a free-standing (010) film of 12 cation layers cut from polar orthorhombic (Pca21) HfO2 (polar axis c, bare) was studied in r²SCAN+rVV10 (remark: not checked against measurements), where its mean cation–O bond length for 2-coordinate O at the surface equals 1.98 Å, its average Bader charge of 2-fold coordinated surface O equals -1.23 e, its mean cation–O bond length for 4-coordinate O at the surface equals 2.21 Å and its average Bader charge of 4-fold coordinated surface O equals -1.36 e.
loss of CO⁺ from gaseous MnI(CO)⁺ to leave neutral MnI was studied in ωB97M-V//ωB97X-D3(BJ) (remark: not checked against measurements; unsure, as CCSD(T) disagrees), where its E_diss at 0 K equals 7.80 eV.
The reaction O-H* + Hf(MeCp)2Me2 → O-Hf(MeCp)2Me* + CH4 (Hf(MeCp)2Me2 = dimethylbis(methylcyclopentadienyl)hafnium) at a full inhibitor layer of acetic acid (bound by AcOH + OH* → C2H3O2* + H2O; 3.4 per nm²), less one molecule per cell, on a-SiO2 with a surface OH coverage of 4.1 per nm² (1.45 nm² cell, gas at 10 Pa) was studied in transition-state theory on r²SCAN+rVV10 (remark: not checked against measurements; an unconfirmed saddle; one patch of a glass that a learned potential made; the separated products may be too high; the slab has a lower form; with estimated vibrations), where its log10(r_net / s⁻¹) per site at 150 °C, competing reactions neglected equals -2.6, its log10(r_net / s⁻¹) per site at 250 °C, competing reactions neglected equals -2.7 and its log10(r_net / s⁻¹) per site at 350 °C, competing reactions neglected equals -2.8.
Within HSE06 (partly with r²SCAN force constants) + T-matrix and Boltzmann transport, the Ge_{In} defect in indium gallium zinc oxide in R3m (ordered model, charge +1, no free-carrier scattering, averaged over directions) (remark: the same calculation in r2SCAN missed its lab check on dopants that give free carriers; the defect's scattering is probably a little low; the real, disordered material conducts heat much less well) is found to have a κ_L at 300 K with 1 × 10¹⁷ defects/cm³ of 25.4 W/mK, a lattice component of the thermal conductivity at 300 K with 1 × 10¹⁸ defects per cm³ of 25.4 W/mK, a 300 K lattice thermal conductivity at a defect density of 1E19 cm-3 of 25.2 W/mK, a lattice thermal conductivity at 300 K for a defect concentration of 1 × 10²⁰ cm⁻³ of 23.5 W/mK and a lattice thermal conductivity at 300 K for a defect concentration of 1 × 10²¹ cm⁻³ of 17.1 W/mK.
H⁻ formation from gaseous NiPr2 by electron-induced ion-pair dissociation, leaving (CH3)2CHNC(CH3)2⁺ (parent molecule: diisopropylaminyl radical) was studied in B2GP-PLYP-D3(BJ)//ωB97X-D3(BJ) (remark: not checked against measurements), where its thermochemical threshold at 0 K equals 8.72 eV.
the reaction AlF2I* → AlFI* + F* on Al/Ir-terminated IrAl(110) was studied in rev-vdW-DF2, where its Al–F distance in the transition state, breaking bond equals 2.94 Å, its magnitude of the TS imaginary frequency with the slab atoms held fixed equals 102 cm-1, its Bader charge on the adsorbate in the transition state (net) equals -0.43 e and its zero-point energy correction to the forward activation energy equals -0.02 eV.
Within rev-vdW-DF2, CH3CHCHC(CH3)O adsorbed on the Al-terminated RuAl(100) surface (remark: this method missed its lab check) is found to have an adsorption energy E_ads (negative = bound) of -2.71 eV and a formation energy referenced to gas-phase CH4, H2O and H2 of 2.69 eV.
Within B2GP-PLYP-D3(BJ)//ωB97X-D3(BJ), the H-loss channel forming SiFI⁻ in DEA to gaseous SiHFI (remark: not checked against measurements) is found to have a thermochemical threshold at 0 K of 0.80 eV.
Within RPBE//rev-vdW-DF2, C–O bond scission in CO* to give C* + O* on Rh(211) at a precoverage of 7.5 O nm⁻² (1.07 nm² cell) (remark: not checked against measurements; the layer rearranges into a higher form than its reference, and a lower one may exist) is found to have a surface reaction energy ΔE, each adsorbate in its own cell of 1.55 eV.
interstitial H near the interface of Hf0.5Zr0.5O2/SiO2 on Si(001) (2.0 Å into the amorphous Hf0.5Zr0.5O2 from interface 3, the second interface of SiO2 with Hf0.5Zr0.5O2, bonded to 1 O at charge +1, bonded to 1 Hf + 1 Zr at charge -1) was studied in DFT (r2SCAN) (remark: one site in one model; shallow levels aren't counted; its depth differs with its charge), where its charge state of lowest formation energy with E_F at the silicon valence band edge equals 1 e and its stable defect charge at the n-type limit of the Si gap (E_F = E_CBM) equals -1 e.
Within RPBE//PBE0-D3(BJ), the gas-phase reaction Sc(acac)3 → Sc(CH3C(O)CHC(CH2)O)(acac) + Hacac (Hacac: acetylacetone (enol), acac: acetylacetonate) (remark: not checked against measurements) is found to have an enthalpy change for the reaction at 298 K of 214.4 kJ/mol.
an unsupported (100) nanosheet comprising 6 cationic layers of m-ZrO2 (P21/c) (with 2 HCl taken up on each face per 28 Å² cell) was studied in r²SCAN on r²SCAN+rVV10 geometries (remark: not checked against measurements), where its γ_surf (mean of both faces, relative to the crystal and free HCl at 0 K) equals -0.20 J m-2, its ΔE vs. bulk m-phase (P21/c) and free HCl at 0 K equals -58.8 meV per cation and its adsorption energy per HCl relative to the bare film (negative if favorable) equals -1.672 eV.
gaseous FeBr(CO)2 (name: bromodicarbonyliron) was studied in binary-encounter-Bethe (BEB) theory on Hartree-Fock orbitals with an ωB97M-V threshold (remark: not checked against measurements; Hartree-Fock's electronic state may differ from DFT's; a ground state's spin is unsure), where its total electron-impact ionization cross section Q_ion(10 eV) equals 0.142 Å², its total electron-impact ionization cross section Q_ion(12 eV) equals 0.758 Å², its total electron-impact ionization cross section Q_ion(15 eV) equals 2.15 Å², its total electron-impact ionization cross section Q_ion(20 eV) equals 4.24 Å², its total electron-impact ionization cross section Q_ion(30 eV) equals 7.74 Å² and its total electron-impact ionization cross section Q_ion(50 eV) equals 10.8 Å².
Within ωB97M-V//ωB97X-D3(BJ), the gas-phase dissociation Hf(OMe)3(SMe)⁻ → Hf(OMe)3 + SMe⁻ (remark: not checked against measurements; the ion is at best metastable; a dipole-bound anion wouldn't show in this basis) is found to have an E_diss at 0 K of 1.73 eV.
Within HSE06-D3(BJ)//r²SCAN+rVV10, the reaction Si-H* + AsH3 → Si-AsH2* + H2 on hydrogen-terminated silicon (110) surface with one H atom on each topmost Si (1.25 nm² cell) (remark: r2SCAN+rVV10 missed its lab check on barriers) is found to have an activation barrier relative to the adsorbed state of 2.09 eV and a transition-state energy relative to the separated reactants of 1.86 eV.
S in place of one W atom 2.2 Å below the W(110) surface was studied in rev-vdW-DF2 (remark: this method missed its lab check on pure metals), where its energy to replace one tungsten atom with sulfur, using gaseous H2S minus H2 as the source and solid tungsten as the sink equals 2.19 eV and its segregation energy relative to the equivalent site 4.4 Å below the surface (negative if this site is favored) equals 0.10 eV.
gaseous WF2Cl (name: chlorodifluorotungsten) was studied in ωB97M-V//ωB97X-D3(BJ), where its W-centred 5d character of the orbital holding the additional electron in the structurally relaxed anion equals 52 %, its W-centred 6s character of the orbital holding the additional electron in the structurally relaxed anion equals 44 % and its root-mean-square radius of the excess electron's orbital at the optimized anion geometry equals 1.9 Å.
SiH2Cl on Ni/Si-terminated NiSi(111) was studied in r²SCAN+rVV10//rev-vdW-DF2 (remark: the same calculation in rev-vdW-DF2 missed its lab check), where its formation energy referenced to gas-phase SiH4, HCl and H2 equals -1.88 eV.
the Σ5 (001) twist grain boundary in C11b MoSi2 was studied in RPBE (remark: not checked against measurements), where its work of separation (W_sep) equals 2.17 J m-2.
Within binary-encounter-Bethe (BEB) theory on Hartree-Fock orbitals with an ωB97M-V threshold, gaseous AlH3(NMe3) (name: trihydrido(trimethylamine)aluminium) (remark: not checked against measurements) is found to have a total electron-impact ionization cross section Q_ion(10 eV) of 0.0898 Å², a total electron-impact ionization cross section Q_ion(12 eV) of 0.971 Å², a total electron-impact ionization cross section Q_ion(15 eV) of 2.45 Å², a total electron-impact ionization cross section Q_ion(20 eV) of 5.66 Å², a total electron-impact ionization cross section Q_ion(30 eV) of 10.3 Å² and a total electron-impact ionization cross section Q_ion(50 eV) of 13.9 Å².
Within LAK + Boltzmann transport with a constant mean free path, Sc3NiC4 in Immm (r2SCAN structure, axes a < b < c) (remark: the same calculation in r2SCAN missed its lab check; the mean Hall coefficient's sign depends on the scattering that is assumed; so anisotropic that a polycrystal's value can lie far from the mean) is found to have an ordinary Hall effect (OHE) coefficient in a weak a-axis magnetic field at 295 K (negative for electrons) of 4.16 ×10⁻¹⁰ m³/C, a weak-field ordinary Hall coefficient at 295 K with the magnetic field along the b axis of -0.835 ×10⁻¹⁰ m³/C, a low-field ordinary Hall coeff. (295 K, B ∥ c, n-type negative) of 3.16 ×10⁻¹⁰ m³/C and an orientation-averaged normal Hall coefficient at 295 K (low field, negative for n-type conduction) of 2.16 ×10⁻¹⁰ m³/C.
Within LAK on r²SCAN geometries, a Zn atom (neighbours O at 1.85, 1.94, 1.99 and 2.28 Å; nearest metal Zn at 2.78 Å; 2.86 Å from the defect) at an O vacancy (charge +2; the missing O was bonded to 1 In, 1 Ga and 2 Zn; nearest metals Zn at 2.6 Å, Zn at 2.9 Å, Ga at 3.1 Å, In at 3.1 Å and In at 3.4 Å) in amorphous In-Ga-Zn oxide (In:Ga:Zn = 3:1:2) (remark: such values missed their lab check; a learned potential made the glass; includes a lasting rearrangement of the glass) is found to have a C_Q(⁶⁷Zn) of 40.3 MHz and an asymmetry parameter of the nuclear quadrupole interaction of 0.72.
Within PBEsol on rescaled r²SCAN geometries, the Cl_{i} defect in ditantalum nitride in P-31m (another low site, Cl next to 6 Ta and 8 N, 2.16 Å from the nearest ideal Ta site) (remark: not checked against measurements; the lowest interstitial has a host atom off its site, which may take a high barrier to reach) is found to have an energy relative to the most stable r2SCAN site (Cl with 6 Ta and 1 N neighbors, host N displaced off the lattice sites) excluding zero-point energy of 0.44 eV.
Within r²SCAN on HSE06 geometries, the C_{i} defect in β-silicon nitride in P63/m (charge +3, spin 1/2, about Cs symmetry, nucleus: N with 1 C at 1.41 Å and 2 Si at 1.73 Å, 1.41 Å from the atom with the most spin) is found to have an e²Qq/h (¹⁴N) of 2.48 MHz and an atomic spin population (Voronoi partitioning) of 0.131 electrons.